1. hexagonal Si2W(0001) (P6_222, #180), 13.3 Å film: DFT-PBE average distance from each atom to its closest neighbor 2.512 Å, film thickness t from the outermost nuclear positions 11.21 Å, separation of the closest pair of atoms 2.436 Å
2. monoclinic MoSeTe (Cm, #8), ultrathin sheet, 2 layers: DFT-r2SCAN (remark: doubtful) electron affinity (EA) 3.87 eV
3. trigonal C2Si3Sn (P321, #150): DFT-PBEsol mean atomic volume 14.5 Å3/atom
4. antifluorite Mg2Sn(110), 14.3 Å film: DFT-PBEsol (remark: doubtful: the gap is so narrow that the bands may be crossed or inverted) calculated band gap Eg 0.13 eV [lab value: bulk Mg2Sn (antifluorite, Fm-3m): band gap = 0.35 eV (0 K)]